| Formula | Space group | Method | Density [g/cm³] | Mean distance to the nearest neighbour [Å] | Lattice constant a [Å] | Lattice constant c [Å] | Mean distance from the Al site to its 6 nearest neighbours [Å] |
|---|---|---|---|---|---|---|---|
| CaAl2SnO6 | R3 | r²SCAN | 4.986 | 1.932 | 5.161 | 13.37 | 1.936 |